DFT results

| Compound | System | Method | Remark | Result |
|---|---|---|---|---|
| TiCl4 adsorbed on the hydroxylated (1-102) surface of α-Al2O3 carrying 4.1 terminal and 4.1 bridging OH per nm² | adsorbed as the whole molecule, 0.82 per square nanometre | rev-vdW-DF2//r2SCAN+rVV10 | not checked against measurements; a bond of the surface opens | E_slab+ads − E_slab − E_ads,free -2.12 eV |
| m-ZrO2 | F_i, net magnetization 1 μB (q = 0), 0 μB (q = -1), metastable geometry for q = 0 | r²SCAN | from an extrapolated curve; such barriers missed their lab check, and real ones can be far lower | Marcus-theory energy barrier to electron capture, initial charge 0 0.94 eV |
| H/RuAl(110) with 1.0 H atoms nm⁻² adsorbed on the originally clean surface | 1.00 nm² surface cell | r2SCAN+rVV10 | from a provisional projection; r2SCAN+rVV10's magnetism here may be an artefact | ⟨ICOHP⟩ of intact Ru–Al back bonds, before modification, surface Ru sites taking up 1 added H -1.94 eV; final-state average ICOHP of the unbroken back bonds to Al of surface Ru atoms having 1 added H neighbours -1.84 eV |
| bare (100)-oriented germanium surface with asymmetric dimers in a primitive (2×2) pattern | N atom (bonded to 2 C, and to Ge of the surface) of intact adsorbed pyridine, surface coverage 0.78 nm⁻² | PBEsol ΔSCF on r2SCAN+rVV10 geometries | less sure, as electrons probably drifted into a level that the hole pulls down | E_B(N 1s) (adsorbate-free surface E_vac = 0, calibrated to one experimental line) 405.01 eV |